CdI2-type GeI2, two-dimensional (2D) nanosheet, layer count 4
functional: rSCAN
electron affinity: 3.76 eV